- Ag8Si (space group I4/mmm): PET-OMAD-S (machine-learned potential) ΔEf 0.1 eV per atom